Simulation summary

With DFT-LDA, we obtain for AgSb2F12 (P-1) (biaxial ε∥ = -1.6%, (001) plane) (remark: doubtful: the average over energy may be far from the value at the Fermi level itself, and can even change the other way) a DOS near EF (about ±0.4 eV) of 0.261 states/eV per atom.
With SCAN0, we obtain for Cs2BaSrTe2F2 (P4mm) (at 6 GPa) a computed direct gap Eg,dir of 2.590 eV.
With ωB97X, we obtain for Al4SnGeTe2 (I-4) a computed band-gap energy of 5.49 eV.
Calculations on MgZn5S5Se (P3m1) with DFT (PBEsol) yield a conduction-band effective mass of 0.16 m_0.
Calculations on Mg5BeNiS8 (Immm) with DFT (PBEsol) yield a computed band-gap energy of 0.25 eV.
Calculations on GeSnS2Se2 (Cm) with vdW-DF (remark: doubtful) yield a hole eff. mass (directional harmonic avg.) of 0.580 m_0.
With DFT (PBEsol), we obtain for Ge2Si11C (Imm2) (constrained to the Sn2Si11C lattice) a DOS near EF (about ±0.4 eV) of 0.077 states/eV per atom.
With PET-OMAD-S (machine-learned potential), we obtain for BAl6P6Sb (R3m) a lowest zone-centre optic mode frequency (negative when imaginary) of 41.33 cm^-1.
Calculations on stannite-type Cu2ZnGeS4 (uniaxial strain ∥ [001]: +3%) with hybrid DFT (HSE06) yield a lattice constant a of 5.238 Å, a c-axis lattice parameter of 11.03 Å, a mass per unit volume of 4.316 g cm⁻³, an average nearest-neighbor distance of 2.275 Å, a minimum distance from Cu to its nearest neighbors of 2.319 Å and a longest center-to-vertex distance in the Cu coordination polyhedron of 2.319 Å. Experimentally, unstrained Cu2ZnGeS4 (stannite, I-42m) has a = 5.342, c = 10.513 Å (300 K) and a density of 4.354 g/cm³ (300 K, X-ray).
With DFT (r2SCAN), we obtain for LaBi2 (P4/nmm) a DOS near EF (about ±0.2 eV) of 0.764 states/eV per atom.
With DFT (PBEsol), we obtain for Zr4C2AsO (R-3m) an enthalpy of formation of -1.44 eV atom⁻¹.
With SevenNet-0 (machine-learned potential), we obtain for PdInF6 (P-1) (uniaxial strain ∥ [100]: +1.2%) a volume per atom of 14.6 Å3/atom.
With DFT (PBEsol), we obtain for zircon-type ScPO4 (I41/amd) (+2.4% [100] uniaxial strain, lateral dimensions fixed) a hole eff. mass (directional harmonic avg.) of 2.474 m_0, an E_strain of 4.423 meV per atom and a σ_uniaxial (tensile > 0) of 5.941 GPa.
Calculations on SrMgYTaO6 (F-43m) with SCAN+rVV10 yield a computed direct gap Eg,dir of 3.658 eV.
With SevenNet-0 (machine-learned potential), we obtain for RuAl2B2 (P4/mbm) a compression modulus of 220 GPa.
With SevenNet-0 (machine-learned potential), we obtain for NbWMo4 (Cmmm) an arithmetic mean of the Voigt and Reuss shear moduli of 25.85 GPa, a polycrystalline Young's modulus (Hill) of 74.95 GPa, a ν (Hill average) of 0.450, a longitudinal acoustic velocity (polycrystalline average) of 5.049 km s⁻¹, a transverse acoustic velocity vT in polycrystalline form of 1.522 km s⁻¹ and a Debye temperature from elastic constants of 203.3 K.